r2SCAN predicts that Fr2RbIrF6 (space group Fm-3m) has a mean Bader charge on francium atoms of 0.94 e, a mean Bader charge on rubidium atoms of 0.90 e, a mean Bader charge on iridium atoms of 1.70 e and a mean Bader charge on fluorine atoms of -0.75 e.

r2SCAN predicts that orthorhombic AgF4Fr2 (space group Cmce) has a mean Bader charge on francium atoms of 0.93 e, a mean Bader charge on silver atoms of 1.20 e and a mean Bader charge on fluorine atoms of -0.77 e.

r2SCAN+rVV10 gives triclinic CsNaS3Si (space group P-1) a mean Bader charge on cesium atoms of 0.82 e, a mean Bader charge on sodium atoms of 0.86 e, a mean Bader charge on silicon atoms of 2.69 e and a mean Bader charge on sulfur atoms of -1.46 e.

r2SCAN gives Mg2CuZn (space group Cmcm) a mean Bader charge on magnesium atoms of 1.50 e, a mean Bader charge on copper atoms of -1.00 e and a mean Bader charge on zinc atoms of -2.00 e.

r2SCAN predicts that orthorhombic RhZn5 (space group Cmmm) has a mean Bader charge on rhodium atoms of -0.70 e and a mean Bader charge on zinc atoms of 0.14 e.

r2SCAN+rVV10 predicts that triclinic C2H6NI2 (space group P-1) has a mean Bader charge on carbon atoms of 0.26 e, a mean Bader charge on hydrogen atoms of 0.22 e, a mean Bader charge on nitrogen atoms of -1.10 e and a mean Bader charge on iodine atoms of -0.37 e.

r2SCAN predicts that BaCu2Zn2 (space group C2/c) has a mean Bader charge on barium atoms of 1.24 e, a mean Bader charge on copper atoms of -0.43 e and a mean Bader charge on zinc atoms of -0.19 e.

r2SCAN+rVV10 gives orthorhombic CsHTe (space group Amm2) a mean Bader charge on cesium atoms of 0.77 e, a mean Bader charge on hydrogen atoms of -0.02 e and a mean Bader charge on tellurium atoms of -0.74 e.

r2SCAN gives Ba6MgAg3 (space group P21/m) a mean Bader charge on barium atoms of 0.87 e, a mean Bader charge on magnesium atoms of -0.86 e and a mean Bader charge on silver atoms of -1.44 e.

r2SCAN predicts that rhombohedral AuSn2Zn (space group R3m) has a mean Bader charge on gold atoms of -0.90 e, a mean Bader charge on zinc atoms of 0.22 e and a mean Bader charge on tin atoms of 0.34 e.

r2SCAN+U predicts that Sr3CrSbO7 (space group I4mm) has a mean Bader charge on strontium atoms of 1.60 e, a mean Bader charge on chromium atoms of 1.84 e, a mean Bader charge on antimony atoms of 3.12 e and a mean Bader charge on oxygen atoms of -1.39 e.

r2SCAN predicts that trigonal Cs2GdO4Y (space group P-3m1) has a mean Bader charge on cesium atoms of 0.78 e, a mean Bader charge on gadolinium atoms of 2.08 e, a mean Bader charge on yttrium atoms of 2.19 e and a mean Bader charge on oxygen atoms of -1.46 e.

r2SCAN gives SrCaLa2In4 (space group R-3m) a mean Bader charge on strontium atoms of 1.27 e, a mean Bader charge on calcium atoms of 1.33 e, a mean Bader charge on lanthanum atoms of 1.24 e and a mean Bader charge on indium atoms of -1.27 e.

r2SCAN predicts that rhombohedral Ca2Cu9La (space group R-3m) has a mean Bader charge on calcium atoms of 1.30 e, a mean Bader charge on lanthanum atoms of 1.44 e and a mean Bader charge on copper atoms of -0.45 e.

r2SCAN predicts that trigonal O8P2TaTl (space group P-3m1) has a mean Bader charge on thallium atoms of 0.89 e, a mean Bader charge on tantalum atoms of 3.18 e, a mean Bader charge on phosphorus atoms of 3.90 e and a mean Bader charge on oxygen atoms of -1.48 e.

r2SCAN predicts that tetragonal Co2MgSi (space group P4/mmm) has a mean Bader charge on magnesium atoms of 1.56 e, a mean Bader charge on cobalt atoms of -1.01 e and a mean Bader charge on silicon atoms of 0.47 e.

r2SCAN gives HfTiPd (space group I4mm) a mean Bader charge on hafnium atoms of 0.52 e, a mean Bader charge on titanium atoms of 0.97 e and a mean Bader charge on palladium atoms of -1.49 e.

r2SCAN predicts that rhombohedral O3SrZr (space group R-3c) has a mean Bader charge on strontium atoms of 1.62 e, a mean Bader charge on zirconium atoms of 2.65 e and a mean Bader charge on oxygen atoms of -1.42 e.

r2SCAN gives Ba3Ga2Ge3 (space group Cmcm) a mean Bader charge on barium atoms of 1.17 e, a mean Bader charge on gallium atoms of -0.15 e and a mean Bader charge on germanium atoms of -1.07 e.

r2SCAN+rVV10 predicts that monoclinic C24H10Cl4N2 (space group C2/c) has a mean Bader charge on carbon atoms of 0.10 e, a mean Bader charge on hydrogen atoms of 0.06 e, a mean Bader charge on nitrogen atoms of -1.24 e and a mean Bader charge on chlorine atoms of -0.14 e.

r2SCAN gives triclinic BiPd8Sb2 (space group P-1) a mean Bader charge on palladium atoms of -0.23 e, a mean Bader charge on bismuth atoms of 0.60 e and a mean Bader charge on antimony atoms of 0.64 e.

r2SCAN+rVV10 gives triclinic C28H12F4I2N2 (space group P-1) a mean Bader charge on carbon atoms of 0.14 e, a mean Bader charge on hydrogen atoms of 0.07 e, a mean Bader charge on nitrogen atoms of -1.32 e, a mean Bader charge on iodine atoms of 0.29 e and a mean Bader charge on fluorine atoms of -0.68 e.

r2SCAN predicts that monoclinic Al4Ga3W2 (space group C2/m) has a mean Bader charge on tungsten atoms of -1.87 e, a mean Bader charge on gallium atoms of -0.39 e and a mean Bader charge on aluminum atoms of 1.23 e.

r2SCAN gives Ti2WC3 (space group C2/m) a mean Bader charge on titanium atoms of 1.78 e, a mean Bader charge on tungsten atoms of 1.77 e and a mean Bader charge on carbon atoms of -1.77 e.